First-principles data

| Compound | Symmetry | System | Theory | Remark | Result |
|---|---|---|---|---|---|
| gas-phase ion-pair formation e⁻ + GaF3(PMe3) → GaF2(PMe3)⁺ + F⁻ + e⁻ | - | - | r2SCAN-D4//ωB97X-D3(BJ) | not checked against measurements | 0 K thermochemical threshold energy 8.49 eV |
| TiSi2 | Cmcm | stoichiometric crystal | RPBE + transition-state theory with r2SCAN vibrations | the same calculation in r2SCAN missed its lab check on diffusion in compounds; leaves out a mechanism that could be faster; a lower path may exist | -d ln D/d(1/k_BT) at 300 °C, D being the net-transport (not tracer) diffusivity of Ti along b 4.61 eV; log₁₀ of the b-axis Ti diffusivity for net mass transport (not the tracer diffusivity) in cm²/s at 100 °C -60.3; log₁₀ of the b-axis Ti diffusivity for net mass transport (not the tracer diffusivity) in cm²/s at 300 °C -38.5; log₁₀ of the b-axis Ti diffusivity for net mass transport (not the tracer diffusivity) in cm²/s at 400 °C -32.5 |
| pristine (111) facet of Cu | - | ordered monolayer of the phosphonic acid C11H25O3P (R-PO(OH)2 → RPO3H* + ½ H2, R = undecyl), surface density 4.55 molecules per nm², 1 in each cell | rev-vdW-DF2 | not checked against measurements | average reaction energy per adsorbate (uncoated surface and gas as reference, negative = favourable) -2.15 eV; reaction energy per unit area relative to the uncoated surface and gas-phase molecules (negative = favorable) -9.8 eV/nm²; Φ_bare 5.06 eV |
| HZO | Pc | C_O, polar orthorhombic phase, Hf and Zr in alternate (001) planes, charge +1, spin 1/2, on the O site with 2 Hf and 2 Zr at a mean 2.19 Å, about C1 symmetry, nucleus: Zr with 7 O at 2.04 to 2.27 Å, 4.52 Å from the atom with the most spin | DD-PBE0 on HSE06 geometries | this charge is never the stable one; the isotropic part lacks core polarization | ⁹¹Zr dipolar hyperfine term T (A∥ = a_iso + 2T) -1.10 MHz |
| pristine tungsten (110) substrate | - | C atom (bonded to 3 C and Ru; one of 2 alike) of intact adsorbed tricarbonyl(2,3-dimethylbutadiene)ruthenium, adsorbate coverage of 0.88 per nm² | r2SCAN on r2SCAN+rVV10 geometries | at best metastable, as a reacted form is lower | ground-state Bader charge of C -0.09 e |
| amorphous 4:1:1 indium-gallium-zinc oxide | - | Ga atom (bonded to 5 O; 3.94 Å from the defect) at an O vacancy holding one H (charge +1; as H on metal; the missing O was bonded to 2 In and 2 Ga; nearest metals Ga at 1.8 Å, Ga at 2.0 Å, In at 2.3 Å, In at 2.4 Å and Ga at 3.4 Å) | HSE06 on r2SCAN geometries | such values missed their lab check; a learned potential made the glass | ⁷¹Ga C_Q 19.3 MHz |
| (0001) face of hexagonal-phase La₂O₃ after hydroxylation, with OH at an areal density of 10.0 nm⁻² | - | Hf atom (in Cl3Hf; bonded to 3 Cl, and to 3 O of the surface) of the adsorbed product of the step O-H* + HfCl4 → O-HfCl3* + HCl, adsorbate coverage of 0.83 per nm² | PBEsol ΔSCF on r2SCAN+rVV10 geometries | its lab check passed, but had no case like this; one of several forms of this termination; the surface is metastable, as it has a lower form; its calibration, in a metal, may not carry over; the product may have lower forms; a little less sure, as it converged slowly; less sure for a transition metal in a compound | E_B(Hf 4f7/2) (adsorbate-free surface E_vac = 0, calibrated to one experimental line) 19.86 eV |
| clean (0001) surface of ruthenium | - | RuO4 adsorbed on a full inhibitor layer of iodoethane (bound by EtI → C2H4* + I* + ½ H2; 2.5 per nm²), at a gas pressure of 10 Pa, in a 1.57 nm² simulation cell | transition-state theory on rev-vdW-DF2//r2SCAN+rVV10 | not checked against measurements; its electronic state is in doubt; the inhibitors move aside, over an unknown barrier; with estimated vibrations | log10 of the equilibrium site occupancy (fraction of sites) by the intact molecule at 250 °C, neglecting reactions 0.0 |